DFT results

| Compound | Space group | Case | Theory | Result |
|---|---|---|---|---|
| Sr2Pt4NiGe3 | P-4m2, No. 115 | point defect Ni_Pt^{×} (site 3 of 3), 30-atom cell | r²SCAN | average nearest-neighbor outward relaxation at the defect site -0.197 Å; largest atomic shift in the host crystal 0.325 Å |
| Ti2RuFe2IrZnGa | I212121, No. 24 | - | OFR2 | electronic density of states near the Fermi level (within about 0.4 eV) 0.795 states/eV per atom; spin polarization near the Fermi level -56.57 %; largest on-site spin moment 1.445 μB |